Simulation summary

r²SCAN predicts that Bi on P's site in zinc-blende BP (F-43m) has a Bader charge of the Bi atom (defect charge 0) of 0.38 e.

r2SCAN+rVV10//rev-vdW-DF2 gives the CC(O)CHC(C)O* → CCCHC(C)O* + O* step on a η2-CuAl(001) slab with Al/Cu termination, Miller indices referred to axes b < c < a (remark: the same calculation in rev-vdW-DF2 missed its lab check; the surface itself rearranges) an activation barrier from the adsorbed reactant of 1.09 eV.

ωB97M-V/SMD//B3LYP-D4 predicts that Ge cluster model Ge(OH)F₂-GeH₃ undergoing Ge-Ge oxidation by peroxyacetic acid in water (explicit solvation by 3 extra waters, 1 molar etchant, oxidation in more than one elementary step) (remark: this method missed its lab check) has a Gibbs energy of the reactant complex relative to the separated reactants (25 °C) of 24.5 kJ/mol, a Gibbs energy of the first intermediate relative to the separated reactants (with the bond broken and nothing in its place, 25 °C) of 35.0 kJ/mol, a Gibbs energy of the second intermediate relative to the separated reactants (with the bond broken and nothing in its place, 25 °C) of 36.0 kJ/mol, a Gibbs energy of the third transition state relative to the separated reactants (Ge-O forms, O-O breaks and 2 H transfers, 25 °C) of 94.5 kJ/mol and a Gibbs energy of the product complex relative to the separated reactants (25 °C) of -337.5 kJ/mol.

r2SCAN-D4//rev-vdW-DF2 predicts that solid Pt(cod)(Me)Br (molecular crystal, P212121, Z = 4 (primitive cell)) (remark: the same calculation in rev-vdW-DF2 missed its lab check on differences between like compounds) has a static sublimation energy (no vibrations) of 104.4 kJ/mol, a sublimation enthalpy at 298 K of 100.9 kJ/mol and a D4 dispersion part of the static sublimation energy of 55.8 kJ/mol.

optB88-vdW//rev-vdW-DF2 gives the reaction MoF5* → MoF4* + F* on Si-terminated Mo3Si(110) precovered with 5.2 I per nm² (1.35 nm² cell) (remark: the same calculation in rev-vdW-DF2 missed its lab check on clean surfaces' barriers) an activation barrier from the adsorbed reactant of 0.54 eV, an energy of the transition state relative to the gas-phase reactant of -1.69 eV and an energy of the transition state less that on the clean surface, both relative to the gas of 1.01 eV.

r²SCAN predicts that a Zn atom (bonded to 4 O; 3.27 Å from the defect) at an O vacancy (charge 0; the missing O was bonded to 1 In and 2 Ga; nearest metals Ga at 1.5 Å, Ga at 1.6 Å, In at 2.3 Å, Zn at 2.9 Å and Zn at 2.9 Å) in amorphous oxide with a metal composition of In:Ga:Zn = 1:2:1 (remark: such values missed their lab check; a learned potential made the glass) has a quadrupole coupling C_Q of ⁶⁷Zn of 24.3 MHz and a field-gradient asymmetry η of 0.62.

r2SCAN+rVV10 with HSE06 band edges predicts that H incorporated on the Se sublattice (H_Se) in MgZnSe₂ (#115) (chemically ordered alloy, elemental reservoirs (Δμ_i = 0 for all species)) (remark: not checked against measurements) has a formation energy with Fermi level in mid gap of 2.90 eV and a most stable charge with Fermi level in mid gap of 1 e.

LAK on r2SCAN geometries gives a Zn atom (bonded to 4 O at 1.91 to 2.02 Å) in non-crystalline Ga-Zn oxide of metal composition Ga:Zn = 2:1 (non-defective cell, melt-quench realization 6) (remark: such values missed their lab check; a learned potential made the glass) a quadrupole coupling C_Q of ⁶⁷Zn of -14.9 MHz.

r²SCAN gives Mg on Si's site next to Si on N's site in β-Si3N4 (P63/m) (charge +3, on the N site with 3 Si at 1.73 to 1.74 Å) (remark: the vacancy's electrons may be shared out unevenly) a Bader charge of N (one atom 3.0 Å from the defect's centre) of -2.29 e, a Bader charge of N (mean over 2 atoms 3.1 Å from the defect's centre) of -2.31 e, a Bader charge of N (one atom 3.2 Å from the defect's centre) of -2.33 e, a Bader charge of N (one atom 3.4 Å from the defect's centre) of -2.31 e, a Bader charge of N (mean over 2 atoms 3.6 Å from the defect's centre) of -2.29 e and a Bader charge of Si (one atom 4.0 Å from the defect's centre) of 3.08 e.

ωB97M-V//ωB97X-D3(BJ) predicts that the gas-phase ligand-exchange reaction TaF₅ + GeH₄ → TaHF₄ + GeH₃F (remark: not checked against measurements) has a reaction enthalpy at 298 K of 115.9 kJ/mol, a Gibbs energy of reaction at 100 °C and 1 bar of 106.6 kJ/mol, a Gibbs energy of reaction at 200 °C and 1 bar of 103.9 kJ/mol, a Gibbs energy of reaction at 300 °C and 1 bar of 101.3 kJ/mol and a Gibbs energy of reaction at 400 °C and 1 bar of 98.7 kJ/mol.

rev-vdW-DF2 predicts that the reaction BH* → B* + H* on Pt(111) (remark: this method missed its lab check) has an activation barrier from the adsorbed reactant of 0.56 eV.

r²SCAN predicts that an O atom (bonded to 1 In, 1 Ga and 2 Zn; 3.48 Å from the defect) at interstitial H (charge -1; as a hydroxyl; nearest metals Zn at 2.5 Å, Zn at 2.5 Å, Zn at 2.7 Å, Ga at 2.8 Å and In at 3.1 Å) in amorphous oxide with a metal composition of In:Ga:Zn = 1:1:2 (remark: such values missed their lab check; a learned potential made the glass; it may ionize in a larger cell; metals trap two of the electrons, and in HSE06 such forms are almost never as stable as charge +1; includes a lasting rearrangement of the glass) has a quadrupole coupling C_Q of ¹⁷O of 3.60 MHz and a field-gradient asymmetry η of 0.87.

r2SCAN+rVV10 gives the Mg_4 cluster on the clean wurtzite ZnO(101̄0) surface (lowest in energy among the heaped or upright isomers) a shortest Mg-Mg distance within the cluster of 2.83 Å, a shortest distance to a surface O atom of 1.92 Å, a net Hirshfeld spin moment on the cluster of 0.4 μB and an adhesion energy against the free cluster frozen in this shape (positive if bound) of 6.74 eV.

r²SCAN predicts that a Zn–N defect pair (Zn_Ga–N_As) in GaAs (charge -1, C3v symmetry, local vibrational mode: the highest of 2, 2-fold degenerate) has an isotope shift of the harmonic wavenumber (¹⁵N in place of ¹⁴N at the defect's N) of -15.6 cm-1.

r2SCAN with semicore states predicts that an O atom (bonded to 2 Ga and 1 Zn at 1.83 to 2.00 Å) (the lower in coupling of 2 such) in non-crystalline Ga-Zn oxide of metal composition Ga:Zn = 1:2 (non-defective cell, melt-quench realization 4) (remark: such values missed their lab check; a learned potential made the glass) has a quadrupole coupling C_Q of ¹⁷O of 4.35 MHz.

r2SCAN+rVV10 gives a top Ba atom (originally bonded to 7 F) carrying 2 Cl (the surface has 2 F fewer) on (111)-oriented BaF₂ surface (cell area 1.48 nm²) a Bader charge of the Ba atom of 1.68 e, a total Bader charge of the ligands of -1.65 e, an outward displacement of the Ba atom of 0.02 Å, a length of the Ba atom's shortest bond to the surface of 2.58 Å and a number of the Ba atom's remaining bonds to the surface of 5.